According to r2SCAN meta-GGA, Cu3PTe4 [#121] has a lattice parameter a of 5.924 Å and a lattice constant c of 11.66 Å.

According to PBEsol+D3(BJ), the (100) ordered Sn0.5Si0.5O2 surface [#113] (d_slab = 4.5 Å) has an E_vac − E_VBM of 7.88 eV.

According to r2SCAN+D4, silicon replacing antimony (Si_Sb) in In3AsSb2 [#8] (doped at 1 in 10, biaxially strained by +2.25% in the (001) plane) (remark: doubtful: it includes the strain energy of another functional's geometry) has a ΔE_sub of 1.31 eV.

According to PBEsol+D3(BJ), the (11-20) ordered InP0.6As0.4 surface [#160] (d_slab = 8.6 Å) has an electron affinity of 3.89 eV.

At the r2SCAN+SOC level, rock-salt hafnium nitride shows a density of states within about 0.4 eV of the Fermi energy of 0.294 states/eV per atom.

According to WC, the (10-10) CdSn2Te3 surface [#164] (d_slab = 7.8 Å) has an electron affinity of 4.05 eV.

At the PET-MAD-S 1.6 (machine-learned potential) level, zinc-blende AlP [F-43m] shows a Voigt-Reuss-Hill Poisson ratio ν_VRH of 0.251, a vL (polycrystal) of 7.817 km/s, a polycrystalline shear wave velocity of 4.507 km/s and a θD from elastic constants of 544.1 K. Measurements on it find a Debye temperature of 687 K (300 K).

At the r2SCAN meta-GGA level, the (010) SnPb2Mg3Se6 surface [#12] (d_slab = 18.5 Å) shows a mean distance to the closest neighbouring atom of 2.744 Å, a z_max − z_min of the slab's atomic positions of 16.63 Å and a minimum atomic pair distance r_min of 2.578 Å.

According to PET-OMat-S (machine-learned potential), the (100) surface of Sc3RuC4 [Immm] (4.9 Å film) has a γ_surf of 1.61 J m-2.

According to GGA-PBE, a (111) surface slab of MnNi3 (roughly 8 Å in thickness, outermost Ni sites occupied by Pd) has a workfunction of 5.05 eV.

According to PBE+D3(BJ), ordered In0.5Ga0.5S0.5Se0.5 [#187] has a lattice parameter a of 3.818 Å and a lattice constant c of 16.08 Å.

According to BLYP, the (11-20) ordered PbS0.8Se0.2 surface [#166] (d_slab = 4.3 Å) (remark: doubtful: it includes the strain energy of another functional's geometry) has a γ_surf of 0.07 J m-2.

At the PBE+D3(BJ) level, In8AsP3Sb4 [P3m1] (remark: doubtful: it includes the strain energy of another functional's geometry) shows a formation energy referenced to the P3m1 phases of In2PSb and In2AsSb of -0.029 meV per atom.

According to GGA-PBEsol, the (001) Cr2TiS4 surface [#12] (d_slab = 15.8 Å) has a mean distance to the closest neighbouring atom of 2.326 Å, a z_max − z_min of the slab's atomic positions of 13.30 Å and a minimum atomic pair distance r_min of 2.172 Å.

According to GGA-PBEsol, iron replacing chromium (Fe_Cr) in a sheet of chromium silicon telluride (CrSiTe3) (1 out of 6) has an E_vac − E_VBM of 4.91 eV.

At the SevenNet-0+D3(BJ) (machine-learned potential) level, ordered GaSe0.25S0.75 [#8] shows a shear modulus (VRH average) of 13.26 GPa, a VRH-averaged elastic modulus E of 34.53 GPa and a Voigt-Reuss-Hill Poisson ratio ν_VRH of 0.302.

According to GGA-PBE, iron replacing aluminum (Fe_Al) (next to 5 Al and 6 Cu) in eta2-AlCu [#12] (1 out of 15) has a ΔE_sub of 1.16 eV.

According to PET-OMat-S (machine-learned potential), La2Zn6Sn2Ge [#38] has an enthalpy of formation of -0.40 eV/atom.

According to r2SCAN meta-GGA, PbSiGe2 [#31] has a density of states within about 0.4 eV of the Fermi energy of 0.104 states/eV per atom.

According to PBEsol+D3(BJ), a neutral Se vacancy (site 5 of 7) in Te5Se7 [P1] (36-atom cell, Se-rich) (remark: doubtful: it includes the strain energy of another functional's geometry) has a formation enthalpy of 1.31 eV.

According to GGA-PBEsol, a neutral Ge vacancy (next to 2 Ge, 3 Si and 5 W) in WGeSi [Amm2] (24-atom cell) has a density of states within about 0.4 eV of the Fermi energy of 0.353 states/eV per atom.

According to GGA-PBEsol, the (10-10) CoNi surface [#166] (d_slab = 5.6 Å) has a workfunction of 4.82 eV.

At the r2SCAN meta-GGA level, the (11-20) surface of CdZnSe2 [P3m1] (8.3 Å film) shows a mean distance to the closest neighbouring atom of 2.463 Å, a z_max − z_min of the slab's atomic positions of 6.932 Å and a minimum atomic pair distance r_min of 2.377 Å.

At the rSCAN level, lead replacing indium (Pb_In) in indium phosphide (InP) [#119] (doped at 1 in 16, biaxially strained by -0.5% in the (001) plane) (remark: doubtful: it includes the strain energy of another functional's geometry) shows a ΔE_sub of 1.62 eV.